{"formula": "4H-Ag", "sg": "P63/mmc", "case": "started as P63/mmc", "xc": "GGA-PBEsol", "bulk modulus [GPa]": 118, "measured": "Ag (Fm-3m): bulk modulus = 103.6 GPa (single crystal, from (C11+2C12)/3, ultrasonic)"}
{"formula": "WC-type TaC", "xc": "SCAN", "energy of formation [eV/atom]": -0.20, "measured": "TaC (Fm-3m): formation enthalpy = -35 kcal/mol (298 K)"}
{"formula": "AlInPAs", "sg": "#25", "case": "under biaxial strain of -1% in the (001) plane", "xc": "GGA-PBEsol", "bulk modulus [GPa]": 73}
{"formula": "diamond cubic Si", "sg": "Fd-3m", "xc": "GGA-PBEsol", "shear modulus (Hill average) [GPa]": 61.58, "Young's modulus (Hill average) [GPa]": 151.5, "elastic constant C11 [GPa]": 156.3, "elastic constant C12 [GPa]": 62.42, "elastic constant C44 [GPa]": 73.82, "highest zone-centre vibration of the computed cell [cm⁻¹]": 508.1, "measured": "shear modulus = 64.1 GPa, Young's modulus = 161 GPa (polycrystal, polysilicon), C11 = 166 GPa (single crystal, 300 K), C12 = 63.9 GPa (diamond, 300 K), C44 = 79.59 GPa (diamond cubic, single crystal)"}
{"formula": "C15 CaAl2", "sg": "Fd-3m", "xc": "optB88-vdW", "energy of formation [eV/atom]": -0.41, "measured": "formation enthalpy = -100 kJ/mol"}
{"formula": "In2SeS", "sg": "R3m", "xc": "LDA", "volume [Å³/atom]": 26.5}
{"formula": "ZnCdS2", "sg": "#115", "case": "under biaxial strain of -2.4% in the (001) plane", "xc": "HSE06@PBE", "theoretical smallest direct gap [eV]": 2.506}
{"formula": "rocksalt LiCl", "sg": "#225", "xc": "GGA-PBE", "mean electron mass [m_e]": 0.46}
{"formula": "B2AsSb", "sg": "#160", "case": "8 GPa", "xc": "rSCAN", "mean electron mass [m_e]": 0.30}
{"formula": "RuZr", "sg": "#221", "case": "at the lattice parameters of TiRu", "xc": "PBE+SOC", "theoretical band gap [eV]": 0.00}
{"formula": "WGeSi", "sg": "I4mm", "xc": "GGA-PBE", "density of states within about 0.2 eV of the Fermi level [states/eV per atom]": 0.148}
{"formula": "K2S", "sg": "Fm-3m", "xc": "WC", "theoretical smallest direct gap [eV]": 2.766}